First-principles data

reaction Ti(N(CH3)2)2(NH2)(Cp)* → Ti(N(CH3)2)(NH2)(Cp)* + N(CH3)2* on N/Ti-terminated TiN(100) | harmonic transition-state theory on RPBE//rev-vdW-DF2 (remark: the barrier may be too low, as DFT didn't follow the whole path) | log10 of the forward rate coefficient in s⁻¹ at 200 °C: 8.5 | log10 of the forward rate coefficient in s⁻¹ at 300 °C: 9.2 | log10 of the forward rate coefficient in s⁻¹ at 400 °C: 9.7 | log10 of the reverse rate coefficient in s⁻¹ per surface site at 300 °C, for unit coverages of the reacting species: -1.3
4-atom Ta cluster on the bare m-HfO2(-111) surface, unreacted adsorbed state | PBEsol (remark: the same calculation in r2SCAN+rVV10 missed its lab check) | energy of the heaped or upright form less the flat-lying form: 0.32 eV
0.25 ML O(hcp)/Ru(0001)-(2×2), intact adsorbed SiHMe3, areal coverage of 0.99 per square nanometer | r2SCAN on r2SCAN+rVV10 geometries (remark: at best metastable, as a reacted form is lower) | work function (WF) of the surface with the adsorbed species: 4.25 eV
Rh_6 on single-layer MoTe2, minimum-energy piled-up or vertical arrangement | r2SCAN+rVV10 | shortest Rh-Rh internuclear distance in the cluster: 2.42 Å | d_min to surface Te: 2.46 Å | q_B(cluster): -0.78 e | net spin magnetisation of the cluster by Hirshfeld partitioning: 4.0 μB | cluster–support adhesion energy, E_adh (gas-phase cluster fixed in the adsorbed geometry as reference, positive for binding): 8.15 eV
antipolar orthorhombic (Pbca) HfO2 with Ba on 6.25% of the cation sites and compensating vacancies on 3.12% of the O sites, stress-free, one quasi-random Hf30Ba2O62 cell | HSE06 on r2SCAN+rVV10 geometries (remark: not checked against measurements) | HOMO energy relative to the polar Pca2_1 phase, anion-aligned: -0.10 eV | E_CBM − E_CBM(polar Pca21 phase), aligned at the anions: 0.21 eV
coherent epitaxial Nb film on Au(110) | PBEsol (remark: the same calculation in r2SCAN+rVV10 missed its lab check on wetting) | differential formation energy per atom of monolayer 1, unstrained bulk metal reference (wetting if negative): 1.04 eV | ΔE_f (ML 2) per atom vs. unstrained bulk metal: 0.08 eV | ΔE_f (ML 3) per atom vs. unstrained bulk metal: -0.05 eV | Δγ for the first monolayer, bulk-metal reference: 1.41 J/m^2 | energy per atom to bury the first monolayer beneath the top substrate layer: -1.17 eV
α-cristobalite SiO2(101) with 4.9 single silanols per nm², band of the antisymmetric C-H stretch of CH3 bonded to N (the 3rd highest in wavenumber of 3 such; 2 modes per cell) at the reacting site after the step O-H* + Mo(NtBu)2(NMe2)2 → O-Mo(NtBu)2(NMe2)* + HNMe2, 1.6 nm² cell | rev-vdW-DF2 (remark: such values missed their lab check in r2SCAN+rVV10; the product may have lower forms) | ω_harm (intensity-weighted mean): 2938 1/cm
second transition state in the aqueous cleavage of the In-O bond of [In(OH)3-OSi(OH)3]⁻ (a cluster model of a silicate of In) by H3PO4, 3 further explicit waters, etchant at 1 mol/L, a path on which the metal first binds the new group; at this point: H transfer | B3LYP-D4/C-PCM | r(In–O_leaving): 2.241 Å | imaginary frequency magnitude: 740 1/cm
interstitial H in a non-crystalline In-Ga-Zn mixed oxide (In:Ga:Zn = 2:2:1 by moles of metal), charge state +1, H forms a hydroxyl on an O with three In neighbours (2.17, 2.24, 2.28 Å), nearest other O 1.71 Å from H | r2SCAN (remark: a learned potential made the glass; this method's wavenumbers just missed their lab check) | harmonic vibrational frequency of the O-H stretch: 3266 1/cm | interatomic distance of the O–H bond: 0.988 Å | Bader charge of the hydrogen atom: 0.60 e
a 2-atom Cu cluster on Ge(100)-(2×1), with one H on each dimer atom, lowest form found, unreacted with the surface | HSE06+D3(BJ)//r2SCAN+rVV10 (remark: the same calculation in r2SCAN+rVV10 missed its lab check; rests on an intact structure that is metastable against reacting with the surface) | binding energy per atom relative to free atoms (positive = bound): 2.00 eV
free-standing rock-salt (Fm-3m) MgO(110) slab with 10 cation layers, 2×2 periodicity, peroxide formed by adding 2 O to each face per 50 Å² cell | LDA on r2SCAN+rVV10 geometries (remark: not checked against measurements) | surface energy γ (mean of both faces, relative to the crystal and free O2 at 0 K): 2.12 J/m^2 | energy relative to the bulk rock salt (Fm-3m) phase and free O2 at 0 K: 328.0 meV per cation | chemisorption energy per O from O2 as a peroxo species on the bare film (negative when favoured): -0.666 eV | magnitude of the vacuum-level offset between the two faces: 0.00 eV
the reaction BH2Cl* → BHCl* + H* on Ni(111) | harmonic transition-state theory on rev-vdW-DF2 (remark: this method missed its lab check on barriers) | log10 of the forward rate coefficient in s⁻¹ at 200 °C: 12.6 | log10 of the forward rate coefficient in s⁻¹ at 300 °C: 12.8 | log10 of the forward rate coefficient in s⁻¹ at 400 °C: 13.0 | log10 of the reverse rate coefficient in s⁻¹ per surface site at 300 °C, for unit coverages of the reacting species: 9.4 | log10 of the reactive sticking coefficient at 300 °C: 0.0
dissociation of an isolated TaO(OH)3 molecule into Ta(OH)3 and O⁻ upon capture of a free electron | ωB97M-V//ωB97X-D3(BJ) (remark: not checked against measurements) | minimum energy thermochemically required for the reaction at 0 K: 6.44 eV
a Ga vacancy with added 3 H near the interface of amorphous Al2O3 on amorphous InGa3Zn2O8, 2.2 Å into the amorphous InGa3Zn2O8 from interface 1 | TASK (remark: one site in one model; shallow levels aren't counted) | charge state stable throughout the band gap of amorphous InGa3Zn2O8: 0.00 e
amorphous In-Ga-Zn oxide (In:Ga:Zn = 1:3:6), O atom (neighbours Ga at 1.85 Å (which has 4 O), Zn at 1.89 Å (3 O), Zn at 1.99 Å (4 O); 3.27 Å from the defect) at an O vacancy (charge +1; the missing O was bonded to 4 Zn; nearest metals Zn at 1.9 Å, Zn at 2.0 Å, Zn at 2.8 Å, Zn at 2.9 Å and Zn at 3.2 Å) | r2SCAN (remark: a learned potential made the glass; this form is never the stable one in HSE06) | s-orbital spin population in the atom's PAW sphere: 0.004 electrons | p-orbital spin population in the atom's PAW sphere: 0.029 electrons
indium zinc oxide (amorphous, 1 In per 1 Zn), O atom (bonded to 2 In and 1 Zn at 2.01 to 2.24 Å), non-defective cell, melt-quench realization 2 | r2SCAN (remark: such values missed their lab check; a learned potential made the glass; the sign means little, as η is near 1) | ¹⁷O quadrupolar coupling constant C_Q: 3.33 MHz | asymmetry parameter of the nuclear quadrupole interaction: 1